Simulation summary

When SiCl4 adsorbed on amorphous HfO2 with 6.7 OH/nm² (lateral cell area: 1.19 nm²) is calculated with transition-state theory on HSE06-D3(BJ)//r2SCAN+rVV10 (remark: not checked against measurements; one patch of a glass that a learned potential made), the Arrhenius Ea for molecular desorption at 250 °C is 1.54 eV, the common logarithm of k_des in s⁻¹ for the molecularly adsorbed species leaving intact at 150 °C is -0.2, the common logarithm of k_des in s⁻¹ for the molecularly adsorbed species leaving intact at 250 °C is 3.4, the common logarithm of k_des in s⁻¹ for the molecularly adsorbed species leaving intact at 350 °C is 5.7 and the common logarithm of k_des in s⁻¹ for the molecularly adsorbed species leaving intact at 450 °C is 7.4. We ran transition-state theory on rev-vdW-DF2//r2SCAN+rVV10 on WF6 adsorbed on a full inhibitor layer of acetylacetone (enol) (bound by Hacac → C5H7O2* + ½ H2; 2.7 per nm²), less one molecule per cell, on clean tungsten (110) surface (lateral cell area: 1.48 nm²) (remark: not checked against measurements; with estimated vibrations) and found that its Arrhenius Ea for molecular desorption at 400 °C is 1.95 eV, its common logarithm of k_des in s⁻¹ for the molecularly adsorbed species leaving intact at 250 °C is -1.1, its common logarithm of k_des in s⁻¹ for the molecularly adsorbed species leaving intact at 400 °C is 3.1 and its common logarithm of k_des in s⁻¹ for the molecularly adsorbed species leaving intact at 550 °C is 5.7. When dicobalt hexacarbonyl tert-butylacetylene adsorbed on a full inhibitor layer of (dimethylamino)trimethylsilane (bound by SiMe3(NMe2) + H* → SiC3H9* + C2H7N; 2.8 per nm²), less one molecule per cell, on amorphous SiO2 with 4.1 OH per nm² (1.45 nm² cell) is calculated with transition-state theory on HSE06-D3(BJ)//r2SCAN+rVV10 (remark: not checked against measurements; one patch of a glass that a learned potential made; the slab has a lower form; with estimated vibrations), the Arrhenius Ea for molecular desorption at 250 °C is 0.83 eV, the common logarithm of k_des in s⁻¹ for the molecularly adsorbed species leaving intact at 150 °C is 9.0, the common logarithm of k_des in s⁻¹ for the molecularly adsorbed species leaving intact at 250 °C is 10.9 and the common logarithm of k_des in s⁻¹ for the molecularly adsorbed species leaving intact at 350 °C is 12.2.